Task: estimate the r2SCAN+rVV10 result for a top Sn atom (originally bonded to 5 O and 1 F) carrying 2 NH3 on rutile SnO2(110) fluorinated to a coverage of 9.3 F atoms/nm² (1.29 nm² cell) (remark: a state may be metastable; sensitive to the slab's thickness).
Answer: Bader charge of the Sn atom 2.55 e, total ligand charge by Bader partitioning 0.30 e, outward relaxation of the Sn atom 0.26 Å, bond length from the Sn atom to its nearest bonded surface atom 2.09 Å and CN of Sn to the surface (remaining bonds, excluding ligands) 5